Crystal & Space group & Case & Theory & Remark & Result \\
\hline
Nb$_4$Mn$_3$Fe & Pmmm & +0.8% (010) biaxial strain & r2SCAN & - & average DOS within approximately ±0.2 eV of the Fermi level 0.529 states/eV per atom; near-E$_F$ spin polarization 43.52 %; maximum site-projected spin moment 1.674 Bohr magnetons \\
La4PtSe3 & Cmmm & +1% uniaxial strain along [010] & r2SCAN & - & average DOS within approximately ±0.2 eV of the Fermi level 0.652 states/eV per atom; elastic strain energy 0.885 meV atom⁻¹; uniaxial stress (tension positive) 1.017 GPa \\
Mn$_2$IrN & P-6m2 & - & HSE06 & doubtful: a missing or small moment may come from starting with too little spin, or none & average DOS within approximately ±0.2 eV of the Fermi level 0.704 states/eV per atom; average Fermi velocity 3.565 10⁵ m/s \\
ZrAu3 & Pmmn & - & PBEsol & - & average DOS within approximately ±0.2 eV of the Fermi level 0.491 states/eV per atom; G$_H$ 55.16 GPa; Young's modulus E in the Hill approximation 149.4 GPa; polycrystalline Poisson's ratio ν (Hill average) 0.354; longitudinal sound speed in the polycrystalline material 3.917 km/s; v$_t$ (polycrystal) 1.861 km/s \\
Pd$_2$Si & P-62m & - & HSE06 & - & average DOS within approximately ±0.2 eV of the Fermi level 0.151 states/eV per atom \\
MgLa$_2$TaO$_6$ & R-3 & - & mBEEF & doubtful: a missing or small moment may come from starting with too little spin, or none & average DOS within approximately ±0.2 eV of the Fermi level 0.430 states/eV per atom \\
W$_5$As$_4$ & I4/m & in the W$_5$P$_4$ lattice & r2SCAN & - & average DOS within approximately ±0.2 eV of the Fermi level 0.331 states/eV per atom \\
Ta$_3$ZnN & Cmcm & P = 4 GPa & r2SCAN & - & average DOS within approximately ±0.2 eV of the Fermi level 0.341 states/eV per atom \\
Ni2Pt & P-3m1 & on the lattice of Ir2Pt & PBEsol & - & average DOS within approximately ±0.2 eV of the Fermi level 1.899 states/eV per atom; average Fermi velocity 2.384 10⁵ m/s; near-E$_F$ spin polarization -78.05 %; G$_H$ 55.39 GPa; Young's modulus E in the Hill approximation 139.1 GPa; single-crystal elastic constant C11 210.9 GPa \\
MgIr$_2$Ga$_2$ & P4/mbm & P = 3 GPa & SCAN & - & average DOS within approximately ±0.2 eV of the Fermi level 0.233 states/eV per atom \\
W3Au & Pm-3n & - & PBEsol & - & average DOS within approximately ±0.2 eV of the Fermi level 0.691 states/eV per atom \\
epsilon-Au$_3$In & - & +2.25% biaxial strain parallel to (001), zero out-of-plane strain & SOGGA & - & average DOS within approximately ±0.2 eV of the Fermi level 0.323 states/eV per atom; average in-plane stress (tensile positive) 6.341 GPa \\